Computed values

Ti2FeB2 (P4/mbm)
functional: r²SCAN
DOS(E$_{F}$): 0.38 per eV per atom

Nd3Ru4Ge13 (Pm-3n)
functional: r²SCAN
shear modulus: 58.9 GPa
E: 151 GPa
Poisson's ratio σ: 0.28
ρ: 7.87 g cm⁻³
incompressibility K: 117 GPa
universal anisotropy: 0.00

Co$_{2}$Pt$_{7}$ (Fmmm, no. 69)
functional: r²SCAN
average Bader volume of Co: 9.7 Å³
average Bader volume of Pt: 15.9 Å³

CaIr4Ga6 (I-42m)
functional: r²SCAN
interband contribution to ε$_{2}$ at 3 eV: 9.7
interband contribution to ε$_{2}$ at 5 eV: 8.2

Ba$_{2}$Pd$_{4}$Bi$_{3}$As (P$\bar{4}$m2, no. 115)
functional: r²SCAN+rVV10
N(E$_{F}$) including spin-orbit coupling: 0.52 per eV per atom

ordered SnAs$_{0.8}$P$_{0.2}$ (I4/mmm, no. 139)
functional: r²SCAN
elastic modulus c$_{11}$: 128 GPa
elastic modulus c$_{12}$: 62.5 GPa
elastic modulus c$_{13}$: 30.0 GPa
elastic modulus c$_{33}$: 161 GPa
elastic modulus c$_{44}$: 33.8 GPa
elastic modulus c$_{66}$: 64.7 GPa

AlNbO$_{4}$ (F$\bar{4}$3m, no. 216)
functional: r²SCAN shifted to the HSE06 gap
E$_{onset}$ (direct absorption, α = 10/μm): 6.59 eV
direct contribution to the absorption coefficient at 589 nm: 0.00 per μm
ideal PCE at 0.5 μm absorber thickness (direct transitions only): 0.0 %

Y$_{2}$Cu$_{4}$SnGe$_{3}$ (P$\bar{4}$m2, no. 115)
functional: r²SCAN
average Bader volume of Y: 16.1 Å³
average Bader volume of Cu: 15.3 Å³
average Bader volume of Sn: 21.9 Å³
average Bader volume of Ge: 20.3 Å³

Cs$_{3}$KMg$_{2}$Cl$_{8}$ (P$\bar{3}$m1, no. 164)
functional: r²SCAN+rVV10
electric field gradient (EFG) V$_{zz}$ at potassium nuclei: -1.60 ×10²¹ V/m²
asymmetry parameter η of the K EFG tensor: 0.00
magnitude of e²qQ/h at the K site: 2.33 MHz
highest ν$_{NQR}$(K): 1.16 MHz
electric field gradient (EFG) V$_{zz}$ at magnesium nuclei: -1.18 ×10²¹ V/m²
asymmetry parameter η of the Mg EFG tensor: 0.00

MgFe$_{4}$B$_{4}$ (P4$_{2}$/n, no. 86)
functional: r²SCAN
Drude plasma energy ħΩ_p: 0.53 eV
RMS Fermi velocity: 0.90 ×10⁵ m/s
ρλ: 175 ×10⁻¹⁶ Ω m²
lowest plasma frequency ω$_{p}$: 0.48 eV
plasma frequency along the direction where it is highest: 0.56 eV
ρ × λ (best axis): 161 ×10⁻¹⁶ Ω m²

YAgAl$_{4}$Ge$_{2}$ (R$\bar{3}$m, no. 166)
functional: r²SCAN
magnitude of e²qQ/h at the Ge site: 10.4 MHz
highest ν$_{NQR}$(Ge): 1.74 MHz

Fe$_{4}$Ir (I4/m, no. 87)
functional: r²SCAN
CIE 1976 lightness: 79
a* value: 1
CIELAB yellow-blue coordinate b*: 3
C*$_{ab}$: 3

Ta$_{3}$Cr$_{3}$N (Fd$\bar{3}$m, no. 227)
functional: r²SCAN
net magnetic moment μ: 0.11 μ_B/atom

ScCr$_{4}$Al$_{8}$ (I4/mmm, no. 139)
functional: r²SCAN
average Bader volume of Sc: 12.6 Å³
average Bader volume of Cr: 17.1 Å³
average Bader volume of Al: 15.5 Å³

Hf$_{2}$GeP (P6$_{3}$/mmc, no. 194)
functional: r²SCAN
average Bader volume of Hf: 14.1 Å³
average Bader volume of Ge: 24.9 Å³
average Bader volume of P: 23.2 Å³

Pt$_{5}$InGa (P4/mmm, no. 123)
functional: r²SCAN
per-atom electron population of the occupied Pt(5d) states: 9.0
occupied Pt 5d band center relative to the Fermi level: -2.87 eV
per-atom electron population of the occupied In(5s) states: 1.1
occupied In 5s band center relative to the Fermi level: -6.72 eV
per-atom electron population of the occupied In(5p) states: 2.1
occupied In 5p band center relative to the Fermi level: -4.49 eV